First-principles data

Calculations on Ba₂Au₂Sn(100) surface (Immm, No. 71) (7.1 Å thick) with DFT (r2SCAN) yield a vacuum work function of 2.68 eV.
With DFT (r2SCAN), we obtain for Ti₃GeC(110) surface (Cmcm, No. 63) (9.1 Å thick) a vacuum work function of 3.49 eV.
With hybrid DFT (HSE06), we obtain for RuPtNi₂(110) surface (P4/mmm, No. 123) (7.4 Å thick) a vacuum work function of 4.95 eV.
Calculations on the (001) surface of rock-salt ThN (Fm-3m) (10.2 Å film) with HISS yield a vacuum work function of 2.65 eV. When ThN (Fm-3m) is measured, the work function is 3.1 eV.
Calculations on TiHf₂NbC₄(112̄0) surface (R3m, No. 160) (6.4 Å thick) with DFT (r2SCAN) yield a vacuum work function of 3.35 eV.
With r²SCAN+rVV10, we obtain for P substituting for O (P_O) (next to 4 Sn) in a sheet of Sn₃CuO₄ (substitution level 1/16) (remark: doubtful) a vacuum work function of 4.99 eV.
Calculations on IrCo₂Al₄(0001) surface (R3̄m, No. 166) (6.5 Å thick) with r²SCAN+rVV10 yield a vacuum work function of 4.53 eV.
Calculations on Sc₄AgZn₅(110) surface (P4/mmm, No. 123) (6.9 Å thick) with DFT (r2SCAN) yield a vacuum work function of 3.96 eV.
With HSEsol, we obtain for a (001) film of WNiSi (about 10 Å thick (on the ordered crystal's own axes), with Ti for the outermost W) a vacuum work function of 4.18 eV.
Calculations on SrCuGaSi₂(100) surface (I4̄m2, No. 119) (6.4 Å thick) with HSEsol (remark: doubtful) yield a vacuum work function of 3.97 eV.
With DFT (r2SCAN), we obtain for Hf₂NiGe₂(010) surface (C2/m, No. 12) (5.9 Å thick) a vacuum work function of 4.35 eV.
Calculations on BaZn₂AlGe(100) surface (I4mm, No. 107) (8.9 Å thick) with DFT (LDA) yield a vacuum work function of 3.01 eV.